First-principles data

K2CoIO6 [I4/mmm]
functional: r2SCAN+rVV10
ρ_calc: 4.93 g/cm3
energy above the convex hull of competing phases: 128 meV/atom
crystal binding energy relative to isolated atoms: 3.65 eV per atom